Computed values

r2SCAN+U predicts that Mg₃FeO₄ in C2/m, No. 12 has a shear modulus of elasticity of 96 GPa and an E of 241 GPa.

r2SCAN predicts that Ti₅As₃ in P6₃/mcm, No. 193 (remark: the magnetic order is undecided) has a magnetic moment of 0.18 μB per atom.

r2SCAN+rVV10 predicts that Li2BaP2 in I4/mmm has a magnetic moment of 0.00 μB per atom.

r2SCAN predicts that CsAsCl₄ in P2₁, No. 4 has a magnetic moment of 0.00 μB per atom.

r2SCAN predicts that La5AgS8 in I-4 has a first-step mass loss due to S release of 1.5 %.

r2SCAN predicts that the GaAlAsP (10-11) surface in R3m, No. 160 (remark: may be polar) has a specific surface energy of 1.09 J m⁻².

r2SCAN+DMFT at 600 K with a fixed double counting and no 4f levels on trivalent Ce, paramagnetic predicts that Ce₂Mn₃Cu₉As₇ in P-6, No. 174 has a DMFT bandgap E_g in the PM phase of 0.0 eV, a DMFT instantaneous local magnetic moment of 3.99 Bohr magnetons and a long-time μ_loc (DMFT) of 3.90 Bohr magnetons.

r2SCAN predicts that Rb₂HgSnSe₄ in I-42m, No. 121 has a formation energy per atom of -0.88 eV atom⁻¹.